According to r²SCAN+U and HSE06, MnAu2F8 [P21/c] has a static dielectric constant of 6.

At the r²SCAN and r²SCAN+rVV10 level, BaCa2Sb2 [P-3m1] shows a static dielectric constant of 12.

At the r2SCAN level, Cd2(SO4)(OH)2 [C2/c] shows a static dielectric constant of 8.

According to r2SCAN, CaZn2Si2O7·H2O [Aea2, No. 41] has a static dielectric constant of 7.

At the r2SCAN level, Ba3CaO9Sb2 [P-3m1, No. 164] shows a static dielectric constant of 23.

At the r²SCAN and HSE06 level, O6SrTeV [P312, No. 149] shows a static dielectric constant of 12.

At the r2SCAN level, hexagonal potassium lithium sulfate shows a static dielectric constant of 5.

At the PBEsol+U level, HfO6RuSr2 [I4/m, No. 87] shows a static dielectric constant of 24.

According to r²SCAN+rVV10 and PBEsol+U, Ba2FeS5Sb [Pnma, No. 62] has a static dielectric constant of 14.

According to r2SCAN, KB3H8 (potassium octahydrotriborate) [P2_1/m, No. 11] has a static dielectric constant of 5.

At the r²SCAN+U and HSE06 level, SrZnMnF6 [P312] shows a static dielectric constant of 8.

According to r²SCAN+U and HSE06, BFeMnO4 [Pnma, No. 62] has a static dielectric constant of 15.